Calculated properties

When the (C_O–Al_In) defect complex in bixbyite In2O3 (Ia-3) (charge +4, C1 symmetry, local vibrational mode: the 5th highest of 7 found about its light atoms, mainly a stretch of O-Al) is calculated with r2SCAN (remark: further local modes may be missing), the normalized kinetic energy distribution (KED) weight in the mode for a neighboring O atom 1.75 Å away from the defect's Al is 0.57, the KE(defect Al)/KE(mode) is 0.25, the proportion of the vibrational mode's kinetic energy carried by an O neighbour 1.28 Å away from the C of the defect (greater share of 2 such neighbours) is 0.03, the kinetic energy distribution (KED) fraction for the more weakly contributing of 2 O atoms located 1.28 Å from the defect C is 0.03, the KE(defect C)/KE(mode) is 0.03 and the proportion of the vibrational mode's kinetic energy carried by an O neighbour 1.77 Å away from the Al of the defect (greater share of 2 such neighbours) is 0.03. We ran r2SCAN on the (v_Si–P_Si) defect complex in β-Si3N4 (P6_3/m) (charge -3, Cs symmetry, local vibrational mode: the highest of 3 found about its light atoms, mainly a stretch of N-P) (remark: further local modes may be missing) and found that its normalized kinetic energy distribution (KED) weight in the mode for a neighboring N atom 1.50 Å away from the defect's P is 0.79 and its KE(defect P)/KE(mode) is 0.16. When the (O_i–S_Si) defect complex in diamond cubic Si (Fd-3m) (charge +1, C1 symmetry, local vibrational mode: the 2nd highest of 2, mainly a stretch of Si-O) is calculated with r2SCAN, the fraction of the mode's kinetic energy on a Si atom 1.64 Å from the defect's O atom is 0.44, the fraction of the mode's kinetic energy on a Si atom 1.60 Å from the defect's O atom is 0.42 and the KE(defect O)/KE(mode) is 0.11. When the (N_O–Li_Zn) defect complex in monoclinic InGaZnO4 (P2/m) (Ga and Zn ordered in rows, charge +3, C1 symmetry, local vibrational mode: the 2nd highest of 3 found about its light atoms, an asymmetric O-N-O stretch) is calculated with r2SCAN (remark: further local modes may be missing), the KE(defect N)/KE(mode) is 0.59, the normalized kinetic energy distribution (KED) weight in the mode for a neighboring O atom 1.40 Å away from the defect's N is 0.20, the normalized kinetic energy distribution (KED) weight in the mode for a neighboring O atom 1.33 Å away from the defect's N is 0.11 and the KE(defect Li)/KE(mode) is 0.03. We ran r2SCAN on the (H_i–H_i) defect complex in θ-Al2O3 (C2/m) (charge 0, Cs symmetry, local vibrational mode: the 4th highest of 5, mainly a rattling of the whole H2 molecule) and found that its E_kin(atom)/E_kin(mode) for the other of the two H atoms in the defect is 0.53 and its mode kinetic energy fraction on one of the two defect H atoms is 0.36. We ran r2SCAN on Ga on Ge's site next to P on Ge's site in diamond-cubic Ge (Fd-3m) (at the measured lattice, charge 0, C3v symmetry, local vibrational mode: the highest of 2, 2-fold degenerate) and found that its KE(defect P)/KE(mode) is 0.78, its fraction of the mode's kinetic energy on a Ge atom 2.41 Å from the defect's P atom (largest fraction among 3 such atoms) is 0.06, its 2nd largest fractional contribution to the mode kinetic energy among the 3 Ge neighbours 2.41 Å away from the P of the defect is 0.06 and its squared amplitude of the normalised mass-weighted eigenvector on a Ge atom 2.41 Å from the defect P, 3rd largest of 3 such values is 0.06. When C on Si's site next to interstitial O in α-quartz SiO2 (P3221) (charge 0, C1 symmetry, local vibrational mode: the 5th highest of 5, in a phonon gap) is calculated with r2SCAN (remark: may lie within the host's longitudinal optical band), the fraction of the mode's kinetic energy on one O atom 1.45 Å from the defect O atom is 0.24, the normalized kinetic energy distribution (KED) weight in the mode for a neighboring O atom 1.39 Å away from the defect's C is 0.23, the fraction of the mode's kinetic energy on a nearby Si atom (larger contribution of 2 such atoms) is 0.16, the modal KE fraction (nearby Si, lower value of 2) is 0.08, the KE(defect O)/KE(mode) is 0.06 and the proportion of the vibrational mode's kinetic energy carried by an O neighbour 1.38 Å away from the C of the defect (greater share of 2 such neighbours) is 0.06. When the (Si_Hf–Ba_Hf) defect complex in monoclinic HfO2 (charge -2, C1 symmetry, local vibrational mode: the highest of 2, mainly a stretch of O-Si) is calculated with r2SCAN, the normalized kinetic energy distribution (KED) weight in the mode for a neighboring O atom 1.67 Å away from the defect's Si is 0.74, the KE(defect Si)/KE(mode) is 0.13, the normalized kinetic energy distribution (KED) weight in the mode for a neighboring O atom 1.88 Å away from the defect's Si is 0.03 and the normalized kinetic energy distribution (KED) weight in the mode for a neighboring O atom 1.64 Å away from the defect's Si is 0.02. We ran r2SCAN on the (N_i–N_i) defect complex in wurtzite GaN (P6_3mc) (charge +2, Cs symmetry, local vibrational mode: the 5th highest of 8 found about its light atoms, in a phonon gap) (remark: the defect has a further local mode, which wasn't calculated) and found that its fraction of the mode's kinetic energy on one N atom 1.34 Å from the defect N atom is 0.27, its fraction of the mode's kinetic energy on one N atom 1.36 Å from the defect N atom is 0.26, its fraction of the mode's kinetic energy on a Ga atom 1.90 Å from the defect's N atom is 0.09, its mode kinetic energy fraction on one of the two defect N atoms is 0.07, its fractional contribution to the mode kinetic energy from a N atom in the neighbourhood of the defect is 0.07 and its E_kin(atom)/E_kin(mode) for the other of the two N atoms in the defect is 0.07. When the (Si_C–C_Si) defect complex in 4H-SiC (4H polytype, charge 0, Cs symmetry, local vibrational mode: the 4th highest of 4, mainly a stretch of C-C, in a phonon gap) is calculated with r2SCAN, the E_kin(atom)/E_kin(mode) for one C at 1.67 Å from the defect C is 0.57, the KE(defect C)/KE(mode) is 0.10, the E_kin(atom)/E_kin(mode) for one C at 1.66 Å from the defect C is 0.05 and the E_kin(atom)/E_kin(mode) for one C at 1.65 Å from the defect C is 0.03. When a vacancy of B next to interstitial H in BN (F-43m) (charge 0, C3v symmetry, local vibrational mode: the only one, mainly a stretch of N-H) is calculated with r2SCAN, the KE(defect H)/KE(mode) is 0.94, the normalized kinetic energy distribution (KED) weight in the mode for a neighboring N atom 1.02 Å away from the defect's H is 0.06 and the tilt of the defect H atom's oscillation direction away from ⟨111⟩ is 0 degrees. When a C_i center in m-ZrO2 (charge +2, C1 symmetry, local vibrational mode: the 2nd highest of 3, an asymmetric O-C-O stretch) is calculated with r2SCAN, the KE(defect C)/KE(mode) is 0.68, the normalized kinetic energy distribution (KED) weight in the mode for a neighboring O atom 1.32 Å away from the defect's C is 0.23 and the normalized kinetic energy distribution (KED) weight in the mode for a neighboring O atom 1.31 Å away from the defect's C is 0.08. When the (H_i–Y_Zr) defect complex in monoclinic HfZrO4 (Pc) (polar orthorhombic phase, Hf and Zr in alternate (001) planes, charge -2, C1 symmetry, local vibrational mode: the 2nd highest of 3) is calculated with r2SCAN, the KE(defect H)/KE(mode) is 0.96.